Computed values

Crystal, Symmetry, System, Functional, Remark, Result
GaNi₉Sr₂, "Cmmm, no. 65", -, vdW-DF2, -, density of states within about 0.4 eV of the Fermi level 1.264 states/eV per atom; spin polarisation near the Fermi level -12.51 %; largest spin moment on one atom 0.234 μB
Yb3Si5, P31m, "In substituting for Si (3-fold site), 1 in 15", HSE06, doubtful, density of states within about 0.4 eV of the Fermi level 0.375 states/eV per atom
hexagonal molybdenum phosphide, -, -, SCAN, -, density of states within about 0.4 eV of the Fermi level 0.382 states/eV per atom
Sc2Rh3Ga, P-3m1, -, r2SCAN, -, density of states within about 0.4 eV of the Fermi level 0.283 states/eV per atom
ordered HfS₀.₂₅Se₁.₂₅Te₀.₅, "P3m1, no. 156", "neutral missing Hf atom (site 2 of 4), 36-atom supercell", rev-vdW-DF2, -, density of states within about 0.4 eV of the Fermi level 0.176 states/eV per atom
FeNi₃, "P4/mmm, no. 123", "Mn substitutional on Ni (next to 12 Ni), 1 out of 24", r²SCAN+rVV10, -, density of states within about 0.4 eV of the Fermi level 0.833 states/eV per atom; spin polarisation near the Fermi level -65.60 %; net spin moment of the cell 42.54 μB; largest spin moment on one atom 3.635 μB
AuMgSe₂O₆, "P1̄, no. 2", "neutral missing O atom (2-fold site), 30-atom supercell", r2SCAN, "doubtful: the average over energy may be far from the value at the Fermi level itself, and can even change the other way", density of states within about 0.4 eV of the Fermi level 0.162 states/eV per atom
GaZnCu₆, "P6̄m2, no. 187", -, PBEsol, -, density of states within about 0.4 eV of the Fermi level 0.296 states/eV per atom
Ga₄ZnMn₅, "P4/mmm, no. 123", -, LDA, -, density of states within about 0.4 eV of the Fermi level 0.654 states/eV per atom; spin polarisation near the Fermi level -22.09 %; largest spin moment on one atom 2.335 μB
CaPdPtAu4, I-4m2, -, WC, -, density of states within about 0.4 eV of the Fermi level 0.426 states/eV per atom
Mo₂WNbSi₈, "I4/mmm, no. 139", -, WC, -, density of states within about 0.4 eV of the Fermi level 0.232 states/eV per atom
Ni₃Pd₂Fe₂Mn₃, "P4mm, no. 99", "Zn substitutional on Mn (site 2 of 3), x_Zn = 16.7%", r2SCAN, -, density of states within about 0.4 eV of the Fermi level 0.492 states/eV per atom; spin polarisation near the Fermi level -45.82 %; net spin moment of the cell 36.42 μB; largest spin moment on one atom 3.831 μB
Al₂NiCo₇Sc₂, "P2₁, no. 4", dopant pair: middle, r2SCAN, -, density of states within about 0.4 eV of the Fermi level 0.834 states/eV per atom; spin polarisation near the Fermi level -41.54 %; net spin moment of the cell 20.98 μB; largest spin moment on one atom 1.727 μB; interaction energy of the pair (negative for attraction) 0.044 eV
AlCoIrTa, "P4mm, no. 99", "neutral Al antisite on the Ta site, 32-atom supercell", HSE06, -, density of states within about 0.4 eV of the Fermi level 0.440 states/eV per atom
Nb2Ru, P-3m1, "neutral Nb vacancy (next to 2 Nb and 6 Ru), 54-atom cell", OFR2, -, density of states within about 0.4 eV of the Fermi level 0.615 states/eV per atom
Zr4ZnGaC2, P-6m2, "Nb substituting for Zr (site 1 of 2), 1 in 16", MS-B86bl, -, density of states within about 0.4 eV of the Fermi level 0.535 states/eV per atom